{"compound": "CaFe4Al8", "space_group": "C2/m", "system": "neutral N interstitial, 26-atom cell", "method": "r2SCAN meta-GGA", "electronic DOS in a window of about ±0.4 eV centered on the Fermi energy [states/eV per atom]": 0.438, "spin polarization P close to the Fermi level [%]": -26.58, "total spin magnetic moment of the cell [Bohr magnetons]": 13.84, "maximum local spin moment [Bohr magnetons]": 1.974}
{"compound": "iron dititanate", "space_group": "P-1", "method": "HSE06 hybrid DFT", "calculated occupied-unoccupied gap [eV]": 1.674, "maximum local spin moment [Bohr magnetons]": 3.603}